DFT results

[rev-vdW-DF2] single Rh adatom on fluorinated α-Al2O3(0001), with 15.3 bridging F per nm², not reacted with the substrate (remark: the same calculation in r2SCAN+rVV10 missed its lab check): binding energy against the free atom (positive if bound) = 0.13 eV
[HSE06+D3(BJ)//r2SCAN+rVV10] single Ni adatom on Si(111), with one CH3 on each top Si atom, not reacted with the substrate (remark: the same calculation in r2SCAN+rVV10 missed its lab check; an atom lies within the surface): binding energy against the free atom (positive if bound) = 3.20 eV
[r2SCAN+rVV10] a single Ag adatom on bare TiN(111), ending in Ti, unreacted with the surface (remark: this method missed its lab check; the program warned about an electronic state; the slab's magnetism may be an artefact): binding energy against the free atom (positive if bound) = 3.23 eV
[GGA-PBEsol] lone Ti ad-atom directly on InP(110), with no layer in between, adsorbate–surface reactions permitted (remark: the same calculation in r2SCAN+rVV10 missed its lab check; it reacts with the surface, and a lower structure may well be missing): binding energy against the free atom (positive if bound) = 4.95 eV
[RPBE] a single Ru adatom on θ-TaN(0001), with a full layer of NH in the places of the next N, unreacted with the surface (remark: the same calculation in r2SCAN+rVV10 missed its lab check; an idealized termination): binding energy against the free atom (positive if bound) = 1.81 eV
[r2SCAN+rVV10] single Ir adatom on α-cristobalite SiO2(101) with 2.4 OSiMe3 and 2.4 OH per nm², not reacted with the substrate (remark: this method missed its lab check; may include a change of the surface itself; an atom lies within the surface; rests on an intact structure that is metastable against reacting with the surface): binding energy against the free atom (positive if bound) = 1.85 eV
[GGA-PBEsol] lone titanium adatom on monolayer MoS2, not reacted with the substrate (remark: the same calculation in r2SCAN+rVV10 missed its lab check): binding energy against the free atom (positive if bound) = 3.04 eV
[r2SCAN+rVV10] single Ru adatom on Ru(0001), with a full layer of H in fcc hollows, adsorbate–surface reactions permitted (remark: this method missed its lab check; it reacts with the surface, and a lower structure may well be missing): binding energy against the free atom (positive if bound) = 3.89 eV
[rev-vdW-DF2] isolated Re adatom on graphene, not reacted with the substrate (remark: the same calculation in r2SCAN+rVV10 missed its lab check): binding energy against the free atom (positive if bound) = 0.20 eV